* Rb<sub>3</sub>AlO<sub>3</sub> (C2/m): r2SCAN formation energy per atom -2.11 eV/atom
* BaY<sub>2</sub>NiO<sub>5</sub> (Immm): r²SCAN+U formation energy per atom -3.13 eV/atom
* Pb<sub>4</sub>Zr<sub>3</sub>TeO<sub>13</sub> (R3m): r²SCAN+rVV10 formation energy per atom -2.38 eV/atom
* tetradymite-type Sb<sub>2</sub>Te<sub>2</sub>Se: HSE06+D3 formation energy per atom -0.19 eV/atom
* Zn<sub>3</sub>In<sub>2</sub>Te<sub>6</sub> (R3): HSE06 formation energy per atom -0.53 eV/atom
* C15 CaAl2 (Fd-3m): r2SCAN formation energy per atom -0.36 eV/atom [measured: formation enthalpy = -100 kJ/mol]
* B11 TiAu: r2SCAN formation energy per atom -0.47 eV/atom
* Hg2ZnTe3 (Imm2): r²SCAN+rVV10 formation energy per atom -0.28 eV/atom
* SrRh2Ga5 (Immm): r2SCAN formation energy per atom -0.60 eV/atom
* Y<sub>3</sub>HgC (Imma): r2SCAN formation energy per atom -0.56 eV/atom
* ZnGa<sub>2</sub>S<sub>4</sub> (zinc thiogallate) (P-42m): r2SCAN formation energy per atom -0.88 eV/atom
* Sc<sub>2</sub>AlSi (Amm2): r2SCAN formation energy per atom -0.66 eV/atom
* CaYAlSiO<sub>6</sub> (Pc): r2SCAN formation energy per atom -3.36 eV/atom
* NaErF<sub>4</sub> (sodium erbium fluoride) (I4<sub>1</sub>/amd): PBE0 formation energy per atom -3.89 eV/atom
* Ba<sub>6</sub>Ga<sub>2</sub>O<sub>8</sub>(O<sub>2</sub>) (I4/m): r2SCAN formation energy per atom -2.54 eV/atom
* Y<sub>4</sub>Ni<sub>3</sub>Ge (Pmm2): revTPSS formation energy per atom -0.52 eV/atom
* Pr<sub>2</sub>(CN<sub>2</sub>)<sub>3</sub> (C2/m): r²SCAN+rVV10 formation energy per atom -0.90 eV/atom
* ordered Hg<sub>0.25</sub>Zn<sub>0.75</sub>Se (Pmn2<sub>1</sub>): HSE06 formation energy per atom -0.73 eV/atom
* Ba<sub>3</sub>MoO<sub>6</sub> (P2<sub>1</sub>/c): r²SCAN+U formation energy per atom -2.76 eV/atom
* Mn<sub>2</sub>FeTaO<sub>6</sub> (R3): r2SCAN formation energy per atom -2.29 eV/atom
* N2S3O (Cc): optB86b-vdW formation energy per atom 0.07 eV/atom
* BaSc<sub>2</sub>Bi<sub>2</sub>O (P4/mmm): r²SCAN+rVV10 formation energy per atom -1.78 eV/atom
* Pr4SiSe3 (I4/mmm): r2SCAN formation energy per atom -1.87 eV/atom
* CuGa3As2Te2 (C2): r2SCAN formation energy per atom -0.36 eV/atom
* TmCuMo2O8 (C2/c): r2SCAN formation energy per atom -2.36 eV/atom
* LiBeP (P4/nmm): r²SCAN+rVV10 formation energy per atom -0.66 eV/atom
* Rh<sub>3</sub>SnB (Pm-3m): r2SCAN formation energy per atom -0.40 eV/atom
* Hg<sub>2</sub>GeSe<sub>4</sub> (I-42m): HSE06 formation energy per atom -0.32 eV/atom
* Bi2Te3O8(TeO3) (P21/c): r²SCAN+rVV10 formation energy per atom -1.24 eV/atom
* BiSb<sub>2</sub>Se<sub>4</sub> (R-3m): r²SCAN+rVV10 formation energy per atom -0.22 eV/atom
* Pr2Ni (C2/m): r2SCAN formation energy per atom -0.17 eV/atom
* Mg<sub>2</sub>In<sub>2</sub>SeS<sub>4</sub> (P-3m1): vdW-DF3-opt2 formation energy per atom -0.96 eV/atom